Computed values

Formula	Space group	Case	Method	Remark	Result
zircon (ZrSiO4)	-	Al-F pair (Al_Si–F_O), charge -1, spin 1/2, about Cs symmetry, nucleus: O with 1 Si at 1.61 Å and 2 Zr at 2.19 to 2.21 Å, 2.21 Å from the atom with the most spin, mean of 2 alike	r2SCAN on HSE06 geometries	-	integrated spin magnetization in the atom's Voronoi volume 0.034 electrons
Fe adatom on Ru(10-10)	-	-	DFT (PBEsol)	the same calculation in r2SCAN+rVV10 missed its lab check on barriers	activation energy for adatom hopping in the second easiest direction 1.087 eV
alpha-Al2O3	R-3c	Os at the Al position (Os_Al), charge 0, spin 1/2, about C3 symmetry, nucleus: Al with 6 O at 1.84 to 2.03 Å, 2.69 Å from the atom with the most spin	PBEsol on HSE06 geometries	the isotropic part lacks core polarization	²⁷Al isotropic hyperfine coupling constant 2.72 MHz; b(²⁷Al) = (A∥ − A_iso)/2 0.92 MHz
strontium-doped Hf0.5Zr0.5O2, antipolar orthorhombic phase (Pbca), 3.12% of cation sites doped, 1.56% of oxygen sites vacant as compensation	-	polar-phase (111) in-plane lattice, ε∥ = -2%, this phase in its lowest-energy epitaxial orientation, single quasirandom Zr16Hf15SrO63 supercell	r2SCAN+rVV10	-	unit-cell volume per cation site 32.90 Å3; average in-plane stress (positive = tensile, negative = compressive) -6.9 GPa